formula; symmetry; case; functional; remark; result
AlPSe3S; P1; -; r2SCAN+rVV10 and r2SCAN; -; "strongest Raman line 268 cm-1; strongest Raman line percent of area 27; strongest Raman line efficiency 1900 ×10⁻⁹ per cm per sr; total Raman efficiency 6900 ×10⁻⁹ per cm per sr; mean electronic permittivity 5.80"
Ba2Sc2O5; Pbam; conduction-band electrons; r2SCAN+SOC; -; highest power factor over relaxation time (with a coefficient of at least 100 microvolt per K, 300 K) 5.1 ×10¹⁰ W/(m K² s)
SrMg2CrN4; Pmn2_1; 300 K; r²SCAN; -; "lattice thermal conductivity 7.0 W/(m K); isotopically pure lattice thermal conductivity 7.1 W/(m K); lattice thermal conductivity in 100 nm grains 4.2 W/(m K); lattice thermal diffusivity 3.2 mm²/s; isochoric heat capacity 2.21 MJ/(m³ K); heat capacity weighted anharmonic linewidth percent of frequency 1.5"
SrYScTe4; P2/m; -; HSE06+SOC; -; "undoped carriers of each sign (600 K) 2.3e+16 per cm³; undoped carriers of each sign (900 K) 5.2e+17 per cm³"
Mg2In2Se5; P-3m1; 300 K; r2SCAN+rVV10; -; "cubic forces at classical thermal displacements percent of harmonic 21; four phonon percent of heat carrying phonons scattering 13; tunnelling percent of conductivity 4"
ordered Cd0.875Zn0.125Te; F-43m; -; r2SCAN+rVV10; without LO-TO splitting; highest zone-center phonon 158 cm⁻¹
TiSnO4; Cm; 300 K; r²SCAN; -; "lattice thermal conductivity 9.0 W/(m K); isotopically pure lattice thermal conductivity 9.1 W/(m K); lattice thermal conductivity in 100 nm grains 5.8 W/(m K); lattice thermal diffusivity 3.3 mm²/s; isochoric heat capacity 2.72 MJ/(m³ K); heat capacity weighted anharmonic linewidth percent of frequency 2.1"
Cu4HfS4; I-42m; -; r²SCAN; -; formation energy -0.70 eV per atom
Na6MnTe4; P6_3mc; -; HSE06; -; "electronic permittivity 4.50; refractive index 2.12; birefringence 0.043; reflectance below the gap 0.129; electronic polarisability 42.4 Å³ per formula unit"
monazite-type LaAsO4; P21/c; electrons; r2SCAN+SOC; -; "highest power factor over relaxation time (300 K) 2.8 ×10¹⁰ W/(m K² s); highest power factor over relaxation time (600 K) 5.0 ×10¹⁰ W/(m K² s); highest power factor over relaxation time (900 K) 5.5 ×10¹⁰ W/(m K² s)"
ordered MgTe0.5S0.5; P3m1; -; r2SCAN and r2SCAN+rVV10; -; highest polar longitudinal frequency 393 cm-1
Na3ScBr6; P-31c; 300 K; r2SCAN+rVV10; -; "lattice thermal conductivity 0.55 W/(m K); isotopically pure lattice thermal conductivity 0.55 W/(m K); lattice thermal conductivity in 100 nm grains 0.47 W/(m K); lattice thermal diffusivity 0.40 mm²/s; isochoric heat capacity 1.38 MJ/(m³ K); heat capacity weighted anharmonic linewidth percent of frequency 6.4"